Calculated properties

crystal; space group; system; theory; remark; theoretical band gap [eV]; measured
tetragonal ordered Mg0.5Zn0.5O; P-4m2, No. 115; -; r²SCAN; -; 2.24; Mg0.5Zn0.5O (alloy): band gap = 4.5 eV (film, metastable solid solution)
monoclinic Au4Sn2Bi3; C2/m, No. 12; (110) surface plane, film 7.9 angstroms in thickness; vdW-DF-cx; -; 0.00; -
AuAg2S2; I4/mmm; -; r2SCAN+SOC; -; 0.00; -
BaMnRhP2; I-4m2; (100) surface, 7.8 Å film; SOGGA; -; 0.00; -
tetragonal CaWO4; I41/a, No. 88; (101) surface plane, film 14.2 angstroms in thickness; r²SCAN; doubtful: the cell isn't fully relaxed; 4.68; -
orthorhombic Ni2BiS; Pmma, No. 51; 2D slab, layer number N = 1; PBEsol+DMFT; -; 0.00; -
tetragonal Sc3Ru2Al; P4/mmm, No. 123; (101) surface plane, film 6.1 angstroms in thickness; r²SCAN; -; 0.00; -
orthorhombic Fe3Co2NiGe3; Amm2, No. 38; -; HSE12; -; 0.00; -
monoclinic ordered Ga0.6Al0.4Sb; C2, No. 5; (100) surface plane, film 9.7 angstroms in thickness; HISS; -; 1.13; Ga0.6Al0.4Sb (alloy, F-43m): band gap = 1.16 eV (300 K, cast ingot, p-type 8.6e17 to 2.8e18 cm-3, optical)
tetragonal NaZnAsO4; I-4, No. 82; (100) surface plane, film 10.2 angstroms in thickness; HSE06; -; 4.43; -
SrPt2Ge; P63/mmc; (10-10) surface, 11.3 Å film; GGA-PBEsol; -; 0.00; -
monoclinic Ga2AlB2P5; Cm, No. 8; (010) surface plane, film 7.1 angstroms in thickness; HISS; -; 1.96; -
tetragonal SrAg2GaS4; I-42m, No. 121; (100) surface plane, film 13.5 angstroms in thickness; HSE06; -; 0.00; -
trigonal Ca2In2S5; P-3m1, No. 164; 2D slab, layer number N = 1; LDA; -; 0.72; -
hexagonal FeCN2; P63/mmc, No. 194; (11-20) surface plane, film 4.6 angstroms in thickness; HSE06; "not the ground state; doubtful"; 1.81; -
cubic HfZrRuRh; F-43m, No. 216; (110) surface plane, film 4.6 angstroms in thickness; HISS+SOC; -; 0.00; -
monoclinic Cd4Hg4Se2TeS5; Cm, No. 8; -; r²SCAN; doubtful: the gap is so narrow that the bands may be crossed or inverted; 0.02; -
tetragonal SrMnGe; P4/nmm, No. 129; (100) surface plane, film 4.0 angstroms in thickness; HSE06; -; 0.00; -
tetragonal La2Pd2O5; P42/m, No. 84; (110) surface plane, film 9.4 angstroms in thickness; GGA-PBEsol; -; 0.91; -
Mg5Cu; P-62m; (10-10) surface, 4.6 Å film; HSE06; -; 0.00; -
cubic Cs2NaCrF6; Fm-3m, No. 225; (110) surface plane, film 9.2 angstroms in thickness; HSE06; -; 5.07; -
tetragonal Mg2HgZnSe4; I-4, No. 82; -; HSE12s; -; 2.36; -
VNi5; -; film, in (110) orientation,, slab thickness ca. 9 Å, Miller indices {311} referred to the underlying cubic lattice; HSE06; -; 0.00; -
tetragonal Sn2Si5C; I-4, No. 82; -; HSE06; -; 0.88; -